Calculated properties

Task: estimate the DFT-PBEsol result for Be4SO3 [Amm2] (+2% biaxial strain in the (001) plane).
Answer: lowest q = 0 optical phonon frequency ν_opt (minus sign if imaginary) 136.7 cm^-1, mean high-frequency relative permittivity 3.909 and polarization-averaged long-wavelength refractive index 1.977